Relaxed structures from a DFT study of Ga on As's site at the Ga core of the Lomer edge dislocation in GaAs (F-43m)

They can include metastable forms and reference structures, such as a clean host or a free molecule. Learned potentials proposed many of the starting structures, and made any amorphous part.

The defect in the dipole's cell (As279Ga281, charge +2), relaxed in r2SCAN:
560
Lattice="19.9079 -20.1493 -2.0116 19.9108 20.1493 1.9971 0 0 16.0337" pbc="T T T"
Ga 8.601 -6.77 -0.064
As 10.568 -5.429 -0.054
Ga 11.877 -1.204 -0.054
Ga 19.961 -17.999 -0.007
As 22.054 -16.557 -0.008
As 18.079 -16.513 -0.007
Ga 24.427 -12.261 -0.009
Ga 20.435 -12.244 -0.007
Ga 16.54 -12.148 -0.006
Ga 12.628 -11.995 -0.004
As 26.503 -10.86 -0.01
As 18.521 -10.752 -0.006
As 22.442 -10.799 -0.008
As 10.609 -10.694 -0.004
As 14.629 -10.686 -0.007
Ga 12.585 -6.708 -0.002
Ga 16.471 -6.56 0.005
Ga 20.344 -6.468 -0.004
Ga 24.361 -6.455 -0.008
Ga 28.462 -6.361 -0.009
Ga 32.59 -6.362 -0.01
As 6.782 -5.224 0.004
As 14.454 -5.222 -0.001
As 18.318 -5.028 -0.004
As 22.291 -5.019 -0.006
As 26.342 -4.966 -0.009
As 34.712 -4.966 -0.011
As 30.527 -4.845 -0.012
Ga 5.589 -0.829 0.001
Ga 15.665 -0.812 -0.011
Ga 1.574 -0.739 0.004
Ga 19.67 -0.741 -0.007
Ga 23.712 -0.7 -0.007
Ga 37.346 -0.698 -0.011
Ga 27.811 -0.624 -0.008
Ga 33.243 -0.622 -0.01
As 19.58 -19.409 1.992
Ga 18.292 -15.097 1.997
Ga 22.26 -15.131 1.996
As 20.326 -13.668 1.996
As 24.341 -13.716 1.995
As 16.473 -13.523 1.999
Ga 10.598 -9.359 2.001
Ga 18.519 -9.361 1.998
Ga 22.443 -9.355 1.996
Ga 26.493 -9.371 1.995
Ga 30.524 -9.375 1.994
Ga 14.618 -9.349 2
As 8.598 -8.032 2.003
As 12.605 -8.04 2.001
As 16.557 -7.936 1.999
As 20.451 -7.893 1.997
As 24.449 -7.915 1.995
As 28.506 -7.857 1.994
Ga 10.215 -4.27 2.003
Ga 7.379 -3.939 2.007
Ga 14.192 -3.88 1.998
Ga 18.053 -3.623 1.997
Ga 22.077 -3.59 1.996
Ga 26.199 -3.514 1.995
Ga 34.869 -3.515 1.993
Ga 30.53 -3.358 1.994
As 12.076 -2.583 1.992
As 5.521 -2.277 2.003
As 15.935 -2.221 1.998
As 19.961 -2.152 1.998
As 24.017 -2.119 1.996
As 37.062 -2.12 1.992
As 28.211 -2.025 1.995
As 32.853 -2.026 1.993
Ga 9.27 -1.905 1.99
Ga 8.23 2.007 2.001
Ga 13.035 1.963 1.998
Ga 4.071 2.117 2.003
Ga 17.166 2.111 1.997
Ga 21.179 2.145 1.997
Ga 25.121 2.199 1.997
Ga 35.931 2.202 1.991
Ga 28.792 2.672 1.994
Ga 32.259 2.674 1.993
As 10.624 3.166 2
As 6.248 3.506 2.002
As 14.984 3.494 1.999
As 19.087 3.59 1.998
As 23.059 3.63 1.997
As 26.766 3.921 1.995
As 34.284 3.923 1.993
As 30.525 4.269 1.994
Ga 8.598 7.757 2.001
Ga 12.631 7.751 2
Ga 16.707 7.879 1.999
Ga 20.7 7.9 1.998
Ga 24.589 7.991 1.997
Ga 28.504 8.15 1.993
As 10.616 9.271 2.001
As 14.633 9.284 2
As 18.692 9.343 1.999
As 22.613 9.393 1.996
As 26.498 9.45 1.994
Ga 24.676 13.586 2.01
Ga 16.784 13.693 2.003
Ga 20.801 13.681 2.006
As 18.857 15.132 2.001
As 22.835 15.122 2.004
Ga 19.959 -18.005 3.998
As 22.055 -16.565 3.994
As 18.079 -16.516 3.999
Ga 24.427 -12.262 4
Ga 20.434 -12.244 4.001
Ga 16.54 -12.148 4.004
Ga 12.628 -11.996 4.004
As 26.503 -10.86 3.999
As 18.52 -10.752 4.002
As 22.442 -10.8 4
As 10.609 -10.695 4.007
As 14.629 -10.687 4.006
Ga 12.586 -6.709 4.004
Ga 16.471 -6.56 3.992
Ga 20.343 -6.468 3.997
Ga 24.361 -6.455 3.998
Ga 28.462 -6.361 3.997
Ga 32.59 -6.361 3.996
As 6.781 -5.226 4.005
As 14.454 -5.221 3.998
As 18.317 -5.028 3.999
As 22.29 -5.019 3.999
As 26.342 -4.966 3.999
As 34.712 -4.966 3.996
As 30.527 -4.845 3.999
Ga 11.87 -1.215 4.038
Ga 5.586 -0.831 4.006
Ga 15.661 -0.812 4.006
Ga 1.573 -0.739 4.005
Ga 19.669 -0.74 4.001
Ga 23.711 -0.699 4
Ga 37.345 -0.697 3.994
Ga 27.811 -0.623 3.998
Ga 33.243 -0.622 3.996
As 13.478 0.566 3.99
As 3.713 0.689 3.992
As 7.704 0.654 4.029
As 17.533 0.702 3.997
As 21.565 0.742 3.999
As 25.611 0.811 4
As 35.444 0.812 3.992
As 29.282 1.336 3.998
As 31.77 1.337 3.997
Ga 10.613 4.69 4.013
Ga 14.822 4.935 4.007
Ga 6.406 4.951 4.008
Ga 18.877 5.014 4.003
Ga 22.842 5.044 4.001
Ga 26.675 5.292 3.999
Ga 34.373 5.294 3.997
Ga 30.523 5.566 3.998
As 12.65 6.245 4.006
As 8.579 6.252 4.007
As 16.791 6.424 4.004
As 20.81 6.477 4.002
As 24.659 6.616 4
As 28.512 6.823 3.999
As 32.534 6.824 3.997
Ga 14.646 10.775 4.004
Ga 18.694 10.788 4.003
Ga 22.617 10.783 4.001
Ga 26.514 10.789 4
As 16.69 12.231 4.004
As 24.578 12.207 4.001
As 12.635 12.291 4.005
As 20.686 12.252 4.002
Ga 23.196 16.522 4.001
Ga 19.105 16.56 4.003
As 21.258 17.988 4.002
Ga 8.602 -6.77 4.07
As 10.57 -5.43 4.06
Ga 9.464 -0.907 4.354
As 19.558 -19.4 6.005
Ga 18.292 -15.099 6.004
Ga 22.259 -15.136 6.001
As 20.326 -13.671 6.002
As 24.336 -13.714 6.006
As 16.473 -13.524 6.008
Ga 10.618 -9.375 6.022
Ga 18.514 -9.355 6.003
Ga 22.441 -9.352 6.002
Ga 26.492 -9.369 6.002
Ga 30.524 -9.373 6.001
Ga 14.617 -9.343 6.01
As 12.606 -8.031 6.017
As 16.553 -7.926 6.001
As 20.45 -7.89 6.003
As 24.449 -7.914 6.002
As 28.506 -7.856 6.002
Ga 10.589 -4.028 6.02
Ga 6.809 -3.866 6.014
Ga 14.38 -3.865 6.003
Ga 18.143 -3.622 6.007
Ga 22.114 -3.591 6.005
Ga 26.21 -3.513 6.003
Ga 34.838 -3.513 6.001
Ga 30.525 -3.352 6.002
As 8.767 -2.505 6.018
As 12.415 -2.519 6.022
As 5.114 -2.199 6.016
As 16.089 -2.204 6.006
As 20.027 -2.144 6.005
As 24.042 -2.116 6.003
As 37.004 -2.114 5.998
As 28.216 -2.023 6.002
As 32.833 -2.022 6
Ga 13.028 1.934 6.019
Ga 4.066 2.099 6.008
Ga 17.164 2.105 6.006
Ga 21.178 2.142 6.004
Ga 25.121 2.198 6.004
Ga 35.929 2.2 5.998
Ga 28.791 2.673 6.002
Ga 32.259 2.673 6.001
As 10.615 3.157 6.018
As 6.23 3.515 6.019
As 14.976 3.479 6.005
As 19.085 3.586 6.004
As 23.058 3.629 6.004
As 26.765 3.921 6.003
As 34.283 3.922 6
As 30.524 4.269 6.002
Ga 8.598 7.756 6.013
Ga 12.632 7.751 6.011
Ga 16.708 7.879 6.008
Ga 20.701 7.9 6.006
Ga 24.589 7.99 6.004
Ga 28.504 8.15 6.006
As 10.616 9.271 6.01
As 14.634 9.285 6.008
As 18.692 9.343 6.007
As 22.613 9.392 6.005
As 26.498 9.45 6.006
Ga 24.675 13.585 5.993
Ga 16.784 13.693 6.005
Ga 20.802 13.681 5.999
As 18.857 15.132 6.004
As 22.835 15.122 5.999
As 8.596 -8.088 6.058
Ga 8.2 2.015 6.07
Ga 19.951 -18 8.011
As 22.043 -16.554 8.01
As 18.073 -16.511 8.011
Ga 24.421 -12.255 8.007
Ga 20.434 -12.246 8.008
Ga 16.541 -12.148 8.012
Ga 12.634 -12.001 8.018
As 26.502 -10.859 8.006
As 18.521 -10.75 8.008
As 22.438 -10.795 8.007
As 10.615 -10.703 8.026
As 14.63 -10.685 8.015
Ga 8.62 -6.691 8.02
Ga 12.584 -6.677 8.013
Ga 16.485 -6.562 8.009
Ga 20.355 -6.47 8.009
Ga 24.367 -6.457 8.007
Ga 28.463 -6.361 8.006
Ga 32.584 -6.361 8.005
As 10.596 -5.365 8.017
As 6.726 -5.226 8.017
As 14.484 -5.22 8.011
As 18.337 -5.033 8.01
As 22.302 -5.021 8.008
As 26.346 -4.966 8.007
As 34.699 -4.967 8.005
As 30.523 -4.844 8.006
Ga 9.4 -1.197 8.048
Ga 11.828 -1.214 8.027
Ga 5.542 -0.809 8.022
Ga 15.671 -0.812 8.014
Ga 1.54 -0.739 8.017
Ga 19.681 -0.741 8.01
Ga 23.718 -0.699 8.008
Ga 37.327 -0.698 8.003
Ga 27.813 -0.623 8.007
Ga 33.235 -0.622 8.005
As 13.473 0.547 8.014
As 7.742 0.556 8.016
As 3.676 0.709 8.019
As 17.543 0.703 8.01
As 21.573 0.744 8.008
As 25.614 0.812 8.008
As 35.433 0.815 8.002
As 29.281 1.337 8.007
As 31.768 1.338 8.005
Ga 10.615 4.684 8.025
Ga 14.821 4.927 8.012
Ga 6.4 4.954 8.027
Ga 18.876 5.011 8.009
Ga 22.841 5.044 8.009
Ga 26.673 5.291 8.008
Ga 34.373 5.294 8.004
Ga 30.524 5.565 8.007
As 8.578 6.249 8.017
As 12.651 6.243 8.014
As 16.789 6.42 8.01
As 20.809 6.475 8.009
As 24.658 6.617 8.009
As 28.512 6.821 8.01
As 32.534 6.824 8.006
Ga 14.647 10.777 8.011
Ga 18.695 10.791 8.009
Ga 22.619 10.791 8.006
Ga 26.492 10.772 8.023
As 16.69 12.233 8.01
As 24.579 12.219 8.004
As 12.635 12.293 8.012
As 20.686 12.258 8.006
Ga 22.981 16.523 8.011
Ga 19.022 16.558 8.011
As 21.104 18.009 8.007
As 19.558 -19.4 10.016
Ga 18.293 -15.098 10.017
Ga 22.258 -15.133 10.017
As 20.325 -13.667 10.017
As 24.335 -13.711 10.009
As 16.474 -13.524 10.018
Ga 18.519 -9.357 10.014
Ga 22.444 -9.353 10.013
Ga 26.493 -9.37 10.011
Ga 30.523 -9.374 10.009
Ga 10.61 -9.346 10.018
Ga 14.616 -9.335 10.016
As 8.599 -8.031 10.019
As 12.609 -8.017 10.018
As 16.562 -7.929 10.014
As 20.455 -7.892 10.014
As 24.451 -7.915 10.012
As 28.506 -7.856 10.01
Ga 10.602 -4.029 10.02
Ga 6.825 -3.863 10.02
Ga 14.383 -3.858 10.016
Ga 18.152 -3.622 10.014
Ga 22.12 -3.592 10.013
Ga 26.213 -3.513 10.011
Ga 34.833 -3.514 10.009
Ga 30.523 -3.353 10.01
As 8.775 -2.513 10.021
As 12.428 -2.515 10.016
As 5.114 -2.206 10.021
As 16.1 -2.207 10.015
As 20.036 -2.144 10.014
As 24.047 -2.115 10.013
As 36.996 -2.114 10.008
As 28.217 -2.022 10.011
As 32.829 -2.022 10.009
Ga 13.036 1.938 10.016
Ga 8.193 1.95 10.019
Ga 4.055 2.118 10.021
Ga 17.169 2.109 10.015
Ga 21.18 2.143 10.013
Ga 25.121 2.197 10.013
Ga 35.926 2.2 10.007
Ga 28.79 2.672 10.011
Ga 32.258 2.673 10.01
As 10.613 3.141 10.018
As 6.242 3.493 10.019
As 14.982 3.482 10.016
As 19.089 3.589 10.015
As 23.059 3.629 10.013
As 26.765 3.92 10.011
As 34.282 3.923 10.008
As 30.524 4.268 10.01
Ga 8.597 7.758 10.017
Ga 12.633 7.752 10.016
Ga 16.707 7.877 10.014
Ga 20.699 7.901 10.013
Ga 24.582 7.984 10.018
Ga 28.505 8.149 10.015
As 10.616 9.272 10.017
As 14.634 9.286 10.015
As 18.69 9.343 10.013
As 22.611 9.395 10.011
As 26.491 9.44 10.026
Ga 24.64 13.581 10.012
Ga 16.769 13.69 10.016
Ga 20.775 13.674 10.015
As 18.831 15.127 10.014
As 22.79 15.113 10.014
Ga 19.959 -18.005 12.022
As 22.054 -16.564 12.024
As 18.079 -16.516 12.021
Ga 24.426 -12.26 12.016
Ga 20.433 -12.24 12.02
Ga 16.54 -12.145 12.02
Ga 12.634 -11.999 12.017
As 26.503 -10.859 12.015
As 22.442 -10.798 12.018
As 10.615 -10.702 12.01
As 14.629 -10.683 12.018
As 18.519 -10.747 12.021
Ga 8.621 -6.691 12.019
Ga 12.584 -6.676 12.022
Ga 16.486 -6.563 12.021
Ga 20.355 -6.47 12.018
Ga 24.367 -6.457 12.016
Ga 28.463 -6.361 12.015
Ga 32.584 -6.362 12.014
As 10.596 -5.364 12.023
As 6.727 -5.224 12.025
As 14.486 -5.222 12.02
As 18.338 -5.033 12.018
As 22.303 -5.021 12.017
As 26.346 -4.966 12.016
As 34.699 -4.967 12.014
As 30.524 -4.844 12.015
Ga 9.4 -1.197 11.995
Ga 11.829 -1.215 12.006
Ga 5.544 -0.808 12.019
Ga 15.672 -0.812 12.015
Ga 1.54 -0.739 12.025
Ga 19.682 -0.74 12.018
Ga 23.718 -0.699 12.017
Ga 37.327 -0.698 12.013
Ga 27.813 -0.623 12.016
Ga 33.235 -0.622 12.014
As 13.474 0.546 12.017
As 7.743 0.556 12.022
As 3.677 0.709 12.024
As 17.544 0.703 12.018
As 21.574 0.745 12.018
As 25.614 0.812 12.018
As 35.433 0.816 12.013
As 29.281 1.337 12.016
As 31.768 1.338 12.015
Ga 10.615 4.686 12.011
Ga 14.822 4.93 12.019
Ga 6.399 4.957 12.009
Ga 18.876 5.014 12.02
Ga 22.836 5.038 12.019
Ga 26.672 5.288 12.017
Ga 34.378 5.288 12.015
Ga 30.525 5.562 12.016
As 12.651 6.245 12.019
As 8.578 6.251 12.019
As 16.79 6.423 12.021
As 20.809 6.478 12.02
As 24.653 6.608 12.018
As 28.511 6.815 12.017
As 32.539 6.815 12.015
Ga 14.643 10.775 12.02
Ga 18.687 10.787 12.019
Ga 22.61 10.785 12.018
Ga 26.505 10.801 12.017
As 16.683 12.231 12.02
As 24.565 12.214 12.018
As 12.632 12.292 12.021
As 20.674 12.251 12.019
Ga 22.974 16.525 12.019
Ga 19.013 16.556 12.02
As 21.094 18.007 12.019
As 19.581 -19.408 14.029
Ga 18.292 -15.096 14.023
Ga 22.26 -15.13 14.022
As 20.326 -13.667 14.022
As 24.341 -13.715 14.02
As 16.473 -13.523 14.023
Ga 10.618 -9.374 14.015
Ga 18.514 -9.353 14.027
Ga 22.442 -9.353 14.023
Ga 26.492 -9.37 14.02
Ga 30.524 -9.374 14.019
Ga 14.616 -9.341 14.023
As 8.595 -8.088 13.981
As 12.605 -8.03 14.018
As 16.553 -7.925 14.03
As 20.451 -7.89 14.024
As 24.449 -7.914 14.021
As 28.506 -7.856 14.019
Ga 10.589 -4.026 14.02
Ga 6.813 -3.864 14.028
Ga 14.384 -3.867 14.026
Ga 18.145 -3.622 14.021
Ga 22.114 -3.592 14.021
Ga 26.21 -3.513 14.02
Ga 34.839 -3.513 14.018
Ga 30.525 -3.353 14.019
As 8.768 -2.502 14.027
As 12.42 -2.522 14.007
As 5.116 -2.198 14.026
As 16.091 -2.205 14.022
As 20.029 -2.144 14.023
As 24.043 -2.116 14.022
As 37.004 -2.114 14.018
As 28.216 -2.023 14.021
As 32.834 -2.022 14.019
Ga 13.031 1.935 14.012
Ga 8.197 2.021 13.966
Ga 4.066 2.101 14.033
Ga 17.165 2.106 14.022
Ga 21.178 2.141 14.024
Ga 25.12 2.196 14.023
Ga 35.93 2.199 14.019
Ga 28.791 2.671 14.021
Ga 32.259 2.672 14.02
As 10.615 3.158 14.016
As 6.228 3.519 14.016
As 14.978 3.482 14.026
As 19.085 3.587 14.025
As 23.057 3.627 14.025
As 26.765 3.919 14.022
As 34.285 3.921 14.021
As 30.525 4.267 14.02
Ga 8.597 7.757 14.023
Ga 12.631 7.752 14.023
Ga 16.708 7.881 14.024
Ga 20.7 7.903 14.024
Ga 24.582 7.985 14.016
Ga 28.504 8.15 14.017
As 10.615 9.272 14.025
As 14.633 9.286 14.025
As 18.691 9.345 14.026
As 22.612 9.396 14.025
As 26.491 9.441 14.008
Ga 24.641 13.581 14.023
Ga 16.769 13.69 14.025
Ga 20.775 13.674 14.023
As 18.831 15.127 14.024
As 22.79 15.113 14.022
Ga 9.477 -0.887 15.679
As 13.49 0.57 16.04
As 3.715 0.689 16.049
As 7.706 0.661 16.003
As 17.536 0.702 16.031
As 21.566 0.741 16.029
As 25.611 0.81 16.028
As 35.445 0.811 16.023
As 29.282 1.335 16.025
As 31.771 1.336 16.024
Ga 10.613 4.691 16.021
Ga 14.822 4.935 16.025
Ga 6.406 4.952 16.03
Ga 18.876 5.014 16.027
Ga 22.842 5.045 16.027
Ga 26.673 5.292 16.024
Ga 34.373 5.295 16.023
Ga 30.524 5.566 16.023
As 12.65 6.246 16.028
As 8.579 6.253 16.029
As 16.791 6.425 16.028
As 20.809 6.477 16.027
As 24.659 6.618 16.025
As 28.512 6.821 16.022
As 32.534 6.825 16.022
Ga 14.646 10.776 16.031
Ga 18.694 10.792 16.031
Ga 22.619 10.792 16.03
Ga 26.492 10.773 16.011
As 16.689 12.233 16.031
As 24.58 12.22 16.032
As 12.634 12.293 16.03
As 20.685 12.258 16.032
Ga 22.982 16.524 16.026
Ga 19.023 16.558 16.028
As 21.105 18.009 16.03
